{"formula": "Ca5 Sn4", "sg": "C2/m, No. 12", "xc": "r²SCAN", "mean Bader basin volume (Ca) [Å³]": 16.7, "mean Bader basin volume (Sn) [Å³]": 48.7}